DFT results

We ran GGA-PBEsol on BeZn2Te3 (#156) and found that its computed E_gap is 1.7 eV.
We ran HISS on Ag2HgBr4 (#121) and found that its computed E_gap is 2.8 eV.
When TiCrMnAl (#216) is calculated with r²SCAN+rVV10 (remark: doubtful), the computed E_gap is 0.0 eV.
When the (11-20) ordered AlP0.25As0.75 surface (#156) (9.9 Å thick film) is calculated with r²SCAN+rVV10, the computed E_gap is 2.0 eV.